(110)-oriented rock salt yttrium nitride surface, 6.9 Å thin film by DFT (PBEsol) → electron affinity 1.9 eV
(11-20)-oriented HgSe3Te2Zn4 surface in R3m, 4.2 Å thin film by DFT-LDA → electron affinity 3.4 eV
tellurium, (10-11)-cut slab, thickness of about 10 Å, with substitution of the outermost Te by S by DFT (PBE) → electron affinity 5.0 eV
Hf3S4Se2, neutral S-on-Se antisite (S_Se) (site 1 of 2) in a sheet, supercell size: 27 atoms by DFT (PBE) → electron affinity 5.0 eV